PBEsol on HSE06 geometries gives C on N's site next to a vacancy of B in BN (F-43m) (charge 0, spin 1, about C3v symmetry, nucleus: B with 4 N at 1.53 to 1.58 Å, 1.53 Å from the atom with the most spin, mean of 3 alike) (remark: the sign means little, as η is near 1) a ¹¹B quadrupolar coupling constant C_Q of 0.34 MHz.